Calculated properties

Within DFT (r2SCAN), Al6CuLa (No. 123) is found to have an optical dielectric constant (real part, 633 nm) of 3.1 and an ε2 at 633 nm of 27.
Within DFT (r2SCAN), GdZn (No. 221) is found to have an optical dielectric constant (real part, 633 nm) of 0.45 and an ε2 at 633 nm of 20.
Within DFT (r2SCAN), La4Rh3Zn (No. 25) is found to have an optical dielectric constant (real part, 633 nm) of 0.32 and an ε2 at 633 nm of 22.
Within DFT (r2SCAN), Mg2SbSe (No. 166) is found to have an optical dielectric constant (real part, 633 nm) of -0.73 and an ε2 at 633 nm of 4.7.
Within DFT (r2SCAN), CaPd2As2 (P4/mmm) is found to have an optical dielectric constant (real part, 633 nm) of -1.0 and an ε2 at 633 nm of 12.
Al3Zn2 (No. 12) was studied in DFT (r2SCAN), where its optical dielectric constant (real part, 633 nm) equals -49 and its ε2 at 633 nm equals 26.
CGaHfNb (No. 164) was studied in DFT (r2SCAN), where its optical dielectric constant (real part, 633 nm) equals 7.1 and its ε2 at 633 nm equals 19.
AgNiPt2Sc4 (No. 166) was studied in DFT (r2SCAN), where its optical dielectric constant (real part, 633 nm) equals -3.1 and its ε2 at 633 nm equals 6.9.
Bi4Pd15Zn (No. 123) was studied in DFT (r2SCAN), where its optical dielectric constant (real part, 633 nm) equals -6.4 and its ε2 at 633 nm equals 40.
Within DFT (r2SCAN), Ru2ScSi2 (No. 139) is found to have an optical dielectric constant (real part, 633 nm) of 5.1 and an ε2 at 633 nm of 15.
Ga2PtSc (No. 63) was studied in DFT (r2SCAN), where its optical dielectric constant (real part, 633 nm) equals 0.73 and its ε2 at 633 nm equals 23.
Mg4Pd2AgAu (R-3m) was studied in DFT (r2SCAN), where its optical dielectric constant (real part, 633 nm) equals -12 and its ε2 at 633 nm equals 5.4.
Within DFT (r2SCAN), AsGaSe2Y4 (No. 10) is found to have an optical dielectric constant (real part, 633 nm) of 3.6 and an ε2 at 633 nm of 8.4.
Mn4RuTi5 (No. 123) was studied in DFT (r2SCAN), where its optical dielectric constant (real part, 633 nm) equals 5.8 and its ε2 at 633 nm equals 18.
Within DFT (r2SCAN), Ni2PdB (Cmcm) is found to have an optical dielectric constant (real part, 633 nm) of -9.5 and an ε2 at 633 nm of 18.
Rh3Si2 (P-3m1) was studied in DFT (r2SCAN), where its optical dielectric constant (real part, 633 nm) equals 1.2 and its ε2 at 633 nm equals 19.
CFeSr (No. 129) was studied in r2SCAN+rVV10, where its optical dielectric constant (real part, 633 nm) equals -1.2 and its ε2 at 633 nm equals 15.
Within DFT (r2SCAN), Ca2In3Mg6 (No. 189) is found to have an optical dielectric constant (real part, 633 nm) of -9.9 and an ε2 at 633 nm of 15.
MgPt7Sb2 (No. 139) was studied in DFT (r2SCAN), where its optical dielectric constant (real part, 633 nm) equals -8.4 and its ε2 at 633 nm equals 26.
Ga2Ge2InRhSc3 (No. 38) was studied in DFT (r2SCAN), where its optical dielectric constant (real part, 633 nm) equals 11 and its ε2 at 633 nm equals 20.
Ca2Pt3Sb (No. 166) was studied in DFT (r2SCAN), where its optical dielectric constant (real part, 633 nm) equals -8.1 and its ε2 at 633 nm equals 11.
Within DFT (r2SCAN), As2LaRh2 (No. 12) is found to have an optical dielectric constant (real part, 633 nm) of 1.6 and an ε2 at 633 nm of 15.
Bi2CoSc6 (No. 189) was studied in DFT (r2SCAN), where its optical dielectric constant (real part, 633 nm) equals 4.1 and its ε2 at 633 nm equals 16.
HfIrZn11 (No. 12) was studied in DFT (r2SCAN), where its optical dielectric constant (real part, 633 nm) equals -3.8 and its ε2 at 633 nm equals 20.
Within DFT (r2SCAN), In2SnY (No. 123) is found to have an optical dielectric constant (real part, 633 nm) of -13 and an ε2 at 633 nm of 27.
AgCa2Zn6 (No. 225) was studied in DFT (r2SCAN), where its optical dielectric constant (real part, 633 nm) equals -20 and its ε2 at 633 nm equals 10.
As3CaLa2Rh4 (No. 115) was studied in DFT (r2SCAN), where its optical dielectric constant (real part, 633 nm) equals 18 and its ε2 at 633 nm equals 23.
Within DFT (r2SCAN), AuNi2Te3 (No. 164) is found to have an optical dielectric constant (real part, 633 nm) of -7.1 and an ε2 at 633 nm of 25.
Within DFT (r2SCAN), ZrCuZn (P-6m2) is found to have an optical dielectric constant (real part, 633 nm) of -12 and an ε2 at 633 nm of 30.
Within DFT (r2SCAN), Ga5Ni2Sr (No. 71) is found to have an optical dielectric constant (real part, 633 nm) of -8.3 and an ε2 at 633 nm of 19.
Within DFT (r2SCAN), Re6RhPt (P-6m2) is found to have an optical dielectric constant (real part, 633 nm) of 9.1 and an ε2 at 633 nm of 27.
CuScZn3 (No. 11) was studied in DFT (r2SCAN), where its optical dielectric constant (real part, 633 nm) equals -7.7 and its ε2 at 633 nm equals 15.